DFT results

When Im-3m Nb(100) on Pmc21 AlInN2(010) [wurtzite (10-10)] is calculated with r²SCAN+rVV10 (remark: this method failed a lab check: work of separation), the interfacial work of separation is 3.23 J/m^2. We ran r²SCAN+rVV10 on rhombohedral PdCoO2 (01-12) covered by TiSi2 (001) (Cmcm) and found that its interfacial work of separation is 2.50 J/m^2, its shortest distance across the interface is 1.72 angstrom and its ΔΦ (TiSi2 relative to PdCoO2) is -0.545 eV. When hexagonal MoTe2 (0001) covered by tetragonal AgAlSe2 (103), fit 2 is calculated with r²SCAN+rVV10, the interfacial work of separation is 0.242 J/m^2, the shortest distance across the interface is 2.87 angstrom and the interface dipole potential step ΔV is 0.321 eV. We ran r²SCAN+rVV10 on Pnma Cr3C(010) on P4/mmm TaRu(101) and found that its interfacial work of separation is 5.46 J/m^2, its shortest distance across the interface is 2.31 angstrom and its ΔΦ (Cr3C relative to TaRu) is -0.290 eV. We ran r²SCAN+rVV10 on P-3m1 SrMg2Sb2(10-11) on P21/c CaTiSiO5(100) and found that its interfacial work of separation is 0.654 J/m^2, its shortest distance across the interface is 1.96 angstrom and its interface dipole potential step ΔV is -0.00357 eV. When Pnma SrSnO3(001) on P-3m1 Pr2O2S(01-11) is calculated with r²SCAN+rVV10, the interfacial work of separation is 0.897 J/m^2, the shortest distance across the interface is 2.46 angstrom and the interface dipole potential step ΔV is -0.161 eV. We ran r²SCAN+rVV10 on wurtz-kesterite Ag2ZnSiS4 (010) covered by orthorhombic La3TaO7 (110) and found that its interfacial work of separation is 1.21 J/m^2, its shortest distance across the interface is 1.83 angstrom and its interface dipole potential step ΔV is -2.64 eV. When tetragonal Rb2HgO2 (001) covered by hexagonal InGaO3 (11-20) is calculated with r²SCAN+rVV10, the interfacial work of separation is 0.917 J/m^2, the shortest distance across the interface is 2.23 angstrom and the interface dipole potential step ΔV is 3.41 eV. We ran r²SCAN+rVV10 on cubic InSb (110) covered by tetragonal Hf3Ge2 (111) (remark: this method failed a lab check: work of separation) and found that its interfacial work of separation is 1.94 J/m^2. We ran r²SCAN+rVV10 on cubic Y2O3 (110) covered by cubic CdSe (110) and found that its interfacial work of separation is 0.648 J/m^2, its shortest distance across the interface is 2.21 angstrom and its interface dipole potential step ΔV is 1.45 eV. When hexagonal CdSe (10-10) covered by orthorhombic Cr3C2 (001) is calculated with r²SCAN+rVV10 (remark: this method failed a lab check: work of separation), the interfacial work of separation is 1.62 J/m^2. We ran r²SCAN+rVV10 on cubic SrZrO3 (100) covered by orthorhombic NiSi (001) (remark: this method failed a lab check: work of separation) and found that its interfacial work of separation is 1.80 J/m^2.